Simulation summary

| Crystal | Space group | System | Theory | Result |
|---|---|---|---|---|
| BiAl(BO3)2 | #148 | - | r2SCAN, harmonic | lowest optical phonon at Γ (negative if imaginary) by r2SCAN 120 cm⁻¹; highest phonon at Γ without the LO shift by r2SCAN 1264 cm⁻¹; lowest phonon among the waves that double the cell (negative if imaginary) by r2SCAN 61 cm⁻¹; most imaginary phonon (negative, or 0 if there is none) by r2SCAN 0 cm⁻¹; top of the phonon spectrum by r2SCAN 1387 cm⁻¹; mean phonon frequency by r2SCAN 538 cm⁻¹ |
| YTaGe | #129 | - | r2SCAN, harmonic | lowest optical phonon at Γ (negative if imaginary) by r2SCAN 117 cm⁻¹; highest phonon at Γ without the LO shift by r2SCAN 217 cm⁻¹; lowest phonon among the waves that double the cell (negative if imaginary) by r2SCAN 45 cm⁻¹; most imaginary phonon (negative, or 0 if there is none) by r2SCAN 0 cm⁻¹; top of the phonon spectrum by r2SCAN 220 cm⁻¹; mean phonon frequency by r2SCAN 155 cm⁻¹ |
| Mg5VO6 | #12 | element: V | harmonic phonons (r2SCAN, with PBEsol+U's Born charges) | lowest optical phonon at Γ (negative if imaginary) by r2SCAN 269 cm⁻¹; highest phonon at Γ without the LO shift by r2SCAN 585 cm⁻¹; lowest phonon among the waves that double the cell (negative if imaginary) by r2SCAN 171 cm⁻¹; most imaginary phonon (negative, or 0 if there is none) by r2SCAN 0 cm⁻¹; top of the phonon spectrum by r2SCAN 686 cm⁻¹; mean phonon frequency by r2SCAN 390 cm⁻¹ |
| sodium thioarsenate | #217 | - | r2SCAN+rVV10, harmonic | lowest optical phonon at Γ (negative if imaginary) by r2SCAN 77 cm⁻¹; highest phonon at Γ without the LO shift by r2SCAN 402 cm⁻¹; lowest phonon among the waves that double the cell (negative if imaginary) by r2SCAN -48 cm⁻¹; most imaginary phonon (negative, or 0 if there is none) by r2SCAN -48 cm⁻¹; top of the phonon spectrum by r2SCAN 425 cm⁻¹ |
| Zn4TeSe3 | #160 | - | r2SCAN, harmonic | lowest optical phonon at Γ (negative if imaginary) by r2SCAN 39 cm⁻¹; highest phonon at Γ without the LO shift by r2SCAN 235 cm⁻¹; lowest phonon among the waves that double the cell (negative if imaginary) by r2SCAN 24 cm⁻¹; most imaginary phonon (negative, or 0 if there is none) by r2SCAN 0 cm⁻¹; top of the phonon spectrum by r2SCAN 242 cm⁻¹; mean phonon frequency by r2SCAN 145 cm⁻¹ |
| BaSrO2 | #166 | - | r2SCAN, harmonic | lowest optical phonon at Γ (negative if imaginary) by r2SCAN 77 cm⁻¹; highest phonon at Γ without the LO shift by r2SCAN 411 cm⁻¹; lowest phonon among the waves that double the cell (negative if imaginary) by r2SCAN 52 cm⁻¹; most imaginary phonon (negative, or 0 if there is none) by r2SCAN 0 cm⁻¹; top of the phonon spectrum by r2SCAN 439 cm⁻¹; mean phonon frequency by r2SCAN 189 cm⁻¹ |
| Zr5Rh | Cmcm | - | r2SCAN, harmonic | lowest optical phonon at Γ (negative if imaginary) by r2SCAN 39 cm⁻¹; highest phonon at Γ without the LO shift by r2SCAN 242 cm⁻¹; lowest phonon among the waves that double the cell (negative if imaginary) by r2SCAN -26 cm⁻¹; most imaginary phonon (negative, or 0 if there is none) by r2SCAN -26 cm⁻¹; top of the phonon spectrum by r2SCAN 248 cm⁻¹ |
| C15b HfNi5 | - | - | r2SCAN, harmonic | lowest optical phonon at Γ (negative if imaginary) by r2SCAN 107 cm⁻¹; highest phonon at Γ without the LO shift by r2SCAN 410 cm⁻¹; lowest phonon among the waves that double the cell (negative if imaginary) by r2SCAN 85 cm⁻¹; most imaginary phonon (negative, or 0 if there is none) by r2SCAN 0 cm⁻¹; top of the phonon spectrum by r2SCAN 410 cm⁻¹; mean phonon frequency by r2SCAN 187 cm⁻¹ |
| Lu3Os4Si13 | #223 | - | r2SCAN, harmonic | lowest optical phonon at Γ (negative if imaginary) by r2SCAN 31 cm⁻¹; highest phonon at Γ without the LO shift by r2SCAN 476 cm⁻¹; lowest phonon among the waves that double the cell (negative if imaginary) by r2SCAN 45 cm⁻¹; most imaginary phonon (negative, or 0 if there is none) by r2SCAN 0 cm⁻¹; top of the phonon spectrum by r2SCAN 476 cm⁻¹; mean phonon frequency by r2SCAN 225 cm⁻¹ |
| chlorine trifluoride | #62 | - | r2SCAN+rVV10, harmonic | lowest optical phonon at Γ (negative if imaginary) by r2SCAN -32 cm⁻¹; highest phonon at Γ without the LO shift by r2SCAN 737 cm⁻¹; lowest phonon among the waves that double the cell (negative if imaginary) by r2SCAN -18 cm⁻¹; most imaginary phonon (negative, or 0 if there is none) by r2SCAN -32 cm⁻¹; top of the phonon spectrum by r2SCAN 764 cm⁻¹ |
| Rb2In2As2O | #12 | - | r2SCAN+rVV10, harmonic | lowest optical phonon at Γ (negative if imaginary) by r2SCAN 64 cm⁻¹; highest phonon at Γ without the LO shift by r2SCAN 591 cm⁻¹; lowest phonon among the waves that double the cell (negative if imaginary) by r2SCAN 28 cm⁻¹; most imaginary phonon (negative, or 0 if there is none) by r2SCAN 0 cm⁻¹; top of the phonon spectrum by r2SCAN 661 cm⁻¹; mean phonon frequency by r2SCAN 143 cm⁻¹ |
| Y5Ti3N8 | R-3m | - | r2SCAN, harmonic | lowest optical phonon at Γ (negative if imaginary) by r2SCAN 82 cm⁻¹; highest phonon at Γ without the LO shift by r2SCAN 677 cm⁻¹; lowest phonon among the waves that double the cell (negative if imaginary) by r2SCAN -12 cm⁻¹; most imaginary phonon (negative, or 0 if there is none) by r2SCAN -12 cm⁻¹; top of the phonon spectrum by r2SCAN 677 cm⁻¹ |